According to PBE, a (110) slab of chalcopyrite As<sub>2</sub>SiZn (space group I-42d, no. 122) (7.9 Å thick film) (remark: doubtful: it includes the strain energy of another functional's geometry) has a surface energy γ of 0.64 J/m^2.
At the PET-OMat-S (machine-learned potential) level, the (110) surface of LaB6 (space group Pm-3m) (8.8 Å film) shows a surface energy γ of 2.44 J/m^2.
According to PBE+D3(BJ), a sheet of Mo4ReS10 (space group Cm) (1 layer) has a formation energy per atom of -0.79 eV/atom.
According to LDA, a free-standing 2D crystal of monoclinic Sc<sub>4</sub>Se<sub>3</sub>Te<sub>3</sub> (space group P2/m, no. 10) (2 monolayers) has a VBM depth below vacuum of 5.64 eV.
According to PBE, a (11-20) slab of trigonal Ge<sub>4</sub>SiSn (space group P3m1, no. 156) (6.1 Å thick hydrogen-passivated film) has a VBM depth below vacuum of 4.75 eV.
According to PBEsol, rhombohedral CdO<sub>8</sub>Ti<sub>3</sub>Zn (space group R3m, no. 160) has an average electron effective mass of 0.63 m₀.
According to PET-MAD-S 1.6 (machine-learned potential), the (001) surface of rock-salt ZrN (space group Fm-3m) (13.7 Å film) has a surface energy γ of 1.41 J/m^2.
At the AM05 level, a (11-20) slab of rhombohedral Ba<sub>2</sub>N (space group R-3m, no. 166) (9.8 Å thick film) (remark: doubtful: it includes the strain energy of another functional's geometry) shows a surface energy γ of 0.52 J/m^2.